Calculated properties

monoclinic gallium oxide, N–Ti defect pair (N(O)–Ti(Ga)), charge 0, on the O site with 3 Ga at 1.84 to 1.94 Å and the Ga site with 6 O at 1.94 to 2.07 Å, atom: Ga with 1 N at 1.85 Å and 3 O at 1.85 to 1.88 Å, 1.9 Å from the defect
functional: r2SCAN
Bader charge of Ga (ground state): 1.84 e
change in the Bader charge of Ga (from the perfect crystal): -0.07 e